Simulation summary

Task: estimate the r2SCAN on r2SCAN+rVV10 geometries result for a Cl atom (bonded to Si; one of 4 alike) of intact adsorbed SiCl4 on β-Si$_{3}$N$_{4}$(10$\bar{1}$0) (4.5 NH$_{2}$/nm², 4.5 NH/nm²) (adsorbed at a surface density of 0.76 × 10¹⁴ per cm²).
Answer: Bader charge on Cl in the ground state -0.75 e, Bader charge on core-ionised Cl, counting the hole's positive charge 0.01 e, screening electrons gained by the adsorbate with the core hole (Bader count, which overstates charge transfer) 0.12 and difference between the highest and lowest initial-state Cl 2p3/2 shifts of like atoms 0.17 eV